r2SCAN+rVV10 predicts that WNi8 (space group I4/mmm) has a formation energy from the elements of -0.02 eV per atom. r2SCAN gives BiAc (space group #225) a formation energy from the elements of -1.30 eV per atom. r2SCAN gives VOs (space group Pm-3m) a formation energy from the elements of -0.32 eV per atom. r2SCAN gives Tb$_{2}$H$_{4}$Se (space group #166) a formation energy from the elements of -1.14 eV per atom. r2SCAN gives Cu2MgSiSe4 (space group Pmn21) a formation energy from the elements of -0.64 eV per atom. r2SCAN predicts that Cd$_{2}$MgSe$_{3}$ (space group #36) has a formation energy from the elements of -1.00 eV per atom. r2SCAN+D4 predicts that WTeS (space group #164) has a formation energy from the elements of -0.42 eV per atom. HSE06+D3 predicts that Ga$_{2}$S$_{3}$ (space group #164) has a formation energy from the elements of -0.76 eV per atom. Measurements on Ga2S3 (Cc) find a formation enthalpy of -516.3 kJ/mol (298 K). HSE06 predicts that K$_{3}$TaO$_{8}$ (space group #121) has a formation energy from the elements of -1.44 eV per atom. r2SCAN predicts that ZnCa$_{2}$O$_{3}$ (space group #164) has a formation energy from the elements of -2.62 eV per atom. rev-vdW-DF2 gives In$_{3}$Te$_{2}$Se$_{2}$ (space group #12) a formation energy from the elements of -0.37 eV per atom. r2SCAN+rVV10 predicts that AlZn$_{7}$ (space group #187) has a formation energy from the elements of 0.03 eV per atom.